DFT results

Crystal	Symmetry	System	Method	Remark	Result	expt.
FeSi-type OsSi	P213	-	GGA-PBE	-	calculated electronic band gap 0.50 eV	band gap 0.34 eV (cubic FeSi type, 300 K)
ordered ReSSe₀.₅Te₀.₅	P3m1	-	MACE-MPA-0 (machine-learned potential)	doubtful: it includes the strain energy of another functional's geometry	ΔE_f -0.09 eV atom⁻¹	-
Hf3ZrO8	P-4m2	-	LDA	-	calculated electronic band gap 4.26 eV	-
WS₂ (tungsten disulfide)	P6₃/mmc	+1% uniaxial deformation along [112̄0]	PET-OMAD-S+D3(BJ) (machine-learned potential)	-	elastic strain energy 1.189 meV/atom; uniaxial stress (tension positive) 2.326 GPa	-
GeSi4C5	R3m	-	GFN1-xTB (tight binding)	-	m_h* (harmonic average over directions) 0.839 m_e	-
rocksalt zinc oxide	-	biaxially strained by +1% in the (111) plane	GW (G0W0 from LDA)	-	calculated electronic band gap 2.21 eV	unstrained ZnO (P63mc): band gap 3.2 eV (bulk)
CoPd₅Cl₂	-	atomically thin sheet	HSE06	-	largest on-site spin moment 2.585 Bohr magnetons	-
PbSe (lead selenide)	-	atomically thin sheet, biaxial in-plane strain ε = +4.8%	PET-OMAD-S (machine-learned potential)	without LO-TO splitting	ω_max(Γ) 178 1/cm	-